First-principles data

crystal	symmetry	functional	result
triclinic C4Cs4N4Re6S9	P-1	r2SCAN+rVV10	5p-projected electron count per Cs site in the occupied bands 6.0; band center ε_5p − E_VBM of occupied Cs states -8.27 eV; 5d-projected electron count per Re site in the occupied bands 5.5; band center ε_5d − E_VBM of occupied Re states -3.65 eV; 2p-projected electron count per C site in the occupied bands 2.6; band center ε_2p − E_VBM of occupied C states -4.75 eV
MgNiPdAl	F-43m	r²SCAN	3d-projected electron count per Ni site in the occupied bands 9.0; band center ε_3d − EF of occupied Ni states -1.77 eV; 4d-projected electron count per Pd site in the occupied bands 9.5; band center ε_4d − EF of occupied Pd states -3.97 eV; 3p-projected electron count per Al site in the occupied bands 2.7; band center ε_3p − EF of occupied Al states -3.51 eV
orthorhombic Ti-Ga-Al compound Ti2Ga2Al	Cmc21	r²SCAN	3d-projected electron count per Ti site in the occupied bands 3.0; band center ε_3d − EF of occupied Ti states -1.54 eV; 4s-projected electron count per Ga site in the occupied bands 1.1; band center ε_4s − EF of occupied Ga states -6.75 eV; 4p-projected electron count per Ga site in the occupied bands 2.4; band center ε_4p − EF of occupied Ga states -3.30 eV
PtRhTe3	R-3m	r2SCAN+rVV10	5p-projected electron count per Te site in the occupied bands 4.0; band center ε_5p − EF of occupied Te states -3.37 eV
monoclinic Mn-Al compound Mn2Al9	P21/c	r²SCAN	3d-projected electron count per Mn site in the occupied bands 6.1; band center ε_3d − EF of occupied Mn states -2.05 eV; 3p-projected electron count per Al site in the occupied bands 2.1; band center ε_3p − EF of occupied Al states -4.03 eV
orthorhombic Y-Co-In compound Y3Co2In3	Amm2	r²SCAN	4d-projected electron count per Y site in the occupied bands 2.2; band center ε_4d − EF of occupied Y states -1.95 eV; 3d-projected electron count per Co site in the occupied bands 7.8; band center ε_3d − EF of occupied Co states -2.03 eV; 5s-projected electron count per In site in the occupied bands 1.1; band center ε_5s − EF of occupied In states -5.78 eV
tetragonal TiCoNiGe (titanium cobalt nickel germanide)	I-4m2	r²SCAN	3d-projected electron count per Ti site in the occupied bands 3.0; band center ε_3d − EF of occupied Ti states -2.69 eV; 3d-projected electron count per Co site in the occupied bands 7.9; band center ε_3d − EF of occupied Co states -2.28 eV; 3d-projected electron count per Ni site in the occupied bands 8.9; band center ε_3d − EF of occupied Ni states -2.61 eV
tetragonal Sr2AuZn3Ge4 (strontium gold zinc germanide)	P-4m2	r²SCAN	5d-projected electron count per Au site in the occupied bands 9.7; band center ε_5d − EF of occupied Au states -4.94 eV; 3d-projected electron count per Zn site in the occupied bands 10; band center ε_3d − EF of occupied Zn states -7.62 eV; 4s-projected electron count per Ge site in the occupied bands 1.7; band center ε_4s − EF of occupied Ge states -8.45 eV
orthorhombic CuInTiSe3 (copper indium titanium selenide)	Cmcm	r²SCAN	3d-projected electron count per Cu site in the occupied bands 9.6; band center ε_3d − EF of occupied Cu states -3.03 eV; 5s-projected electron count per In site in the occupied bands 1.8; band center ε_5s − EF of occupied In states -3.74 eV; 5p-projected electron count per In site in the occupied bands 1.1; 3d-projected electron count per Ti site in the occupied bands 2.7
tetragonal Ti-Mn-Rh compound Ti5Mn4Rh	P4/mmm	r²SCAN	3d-projected electron count per Ti site in the occupied bands 2.9; band center ε_3d − EF of occupied Ti states -1.85 eV; 3d-projected electron count per Mn site in the occupied bands 5.9; band center ε_3d − EF of occupied Mn states -1.69 eV; 4d-projected electron count per Rh site in the occupied bands 8.3; band center ε_4d − EF of occupied Rh states -3.37 eV
monoclinic PbCm2Si2S8	Cc	r²SCAN	6s-projected electron count per Pb site in the occupied bands 2.0; band center ε_6s − E_VBM of occupied Pb states -6.73 eV; 6p-projected electron count per Pb site in the occupied bands 1.4; Cm 6d electron count per atom (filled states) 1.7; Cm 5f electron count per atom (filled states) 7.1; centroid of the occupied Cm 5f PDOS (VBM set to zero) -2.58 eV
monoclinic Ge3I8Li2	C2/m	r2SCAN+rVV10	4s-projected electron count per Ge site in the occupied bands 2.0; band center ε_4s − E_VBM of occupied Ge states -6.57 eV; 4p-projected electron count per Ge site in the occupied bands 1.9; 5p-projected electron count per I site in the occupied bands 5.3; band center ε_5p − E_VBM of occupied I states -2.07 eV
Cu2Au4Ge	Cmmm	r²SCAN	3d-projected electron count per Cu site in the occupied bands 9.8; band center ε_3d − EF of occupied Cu states -2.95 eV; 5d-projected electron count per Au site in the occupied bands 9.7; band center ε_5d − EF of occupied Au states -4.52 eV; 4s-projected electron count per Ge site in the occupied bands 1.6; band center ε_4s − EF of occupied Ge states -9.29 eV
monoclinic CsHgF6 (cesium mercury fluoride)	C2/m	r²SCAN	5p-projected electron count per Cs site in the occupied bands 6.0; band center ε_5p − E_VBM of occupied Cs states -4.45 eV; 5d-projected electron count per Hg site in the occupied bands 8.9; band center ε_5d − E_VBM of occupied Hg states -7.13 eV; 2p-projected electron count per F site in the occupied bands 5.5; band center ε_2p − E_VBM of occupied F states -2.15 eV
cubic Cs2AgPbF6 (cesium silver lead fluoride)	Fm-3m	r²SCAN	5p-projected electron count per Cs site in the occupied bands 5.9; band center ε_5p − EF of occupied Cs states -7.31 eV; 4d-projected electron count per Ag site in the occupied bands 9.6; band center ε_4d − EF of occupied Ag states -2.08 eV; 6s-projected electron count per Pb site in the occupied bands 1.6; band center ε_6s − EF of occupied Pb states -5.93 eV
6H-perovskite Ba3BiIr2O9	-	r²SCAN	5p-projected electron count per Ba site in the occupied bands 5.9; band center ε_5p − E_VBM of occupied Ba states -12.10 eV; 6s-projected electron count per Bi site in the occupied bands 1.7; band center ε_6s − E_VBM of occupied Bi states -8.48 eV; 6p-projected electron count per Bi site in the occupied bands 1.2; band center ε_6p − E_VBM of occupied Bi states -5.32 eV